r²SCAN predicts that NaLiCoN (space group Amm2) has a volumetric mass density of 2.82 g/cc, an energy above the lowest-energy combination of other phases of 27 meV atom⁻¹ and a cohesive energy of the solid of 3.25 eV per atom.
PBE predicts that LaBiMn2O6 (space group Pmn21) has a volumetric mass density of 7.52 g/cc, an energy above the lowest-energy combination of other phases of 65 meV atom⁻¹, a cohesive energy of the solid of 5.33 eV per atom and a density of states at the Fermi level of 0.13 per eV per atom.
r²SCAN gives monoclinic PtCs₂P₂ (space group C2/m) a volumetric mass density of 4.92 g/cc, an energy above the lowest-energy combination of other phases of 149 meV atom⁻¹, a cohesive energy of the solid of 3.30 eV per atom and a density of states at the Fermi level of 0.28 per eV per atom.
r²SCAN predicts that orthorhombic HfCsF₅ (space group Pnma) has a volumetric mass density of 4.97 g/cc, an energy above the lowest-energy combination of other phases of 52 meV atom⁻¹ and a cohesive energy of the solid of 5.46 eV per atom.
r²SCAN+U predicts that triclinic TcMnO₃ (space group P-1) has a volumetric mass density of 5.94 g/cc.
r²SCAN predicts that HfVCo2 (space group Fm-3m) has a volumetric mass density of 10.29 g/cc, an energy above the lowest-energy combination of other phases of 62 meV atom⁻¹, a cohesive energy of the solid of 5.34 eV per atom and a density of states at the Fermi level of 0.46 per eV per atom.
r²SCAN predicts that tetragonal NiMnLi₂P₂ (space group P4/nmm) has a volumetric mass density of 3.51 g/cc, an energy above the lowest-energy combination of other phases of 81 meV atom⁻¹, a cohesive energy of the solid of 3.63 eV per atom and a density of states at the Fermi level of 0.26 per eV per atom.
r²SCAN gives cubic Al₃Ir₄Fe (space group Im-3m) a volumetric mass density of 13.97 g/cc, an energy above the lowest-energy combination of other phases of -7 meV atom⁻¹, a cohesive energy of the solid of 6.33 eV per atom and a density of states at the Fermi level of 0.35 per eV per atom.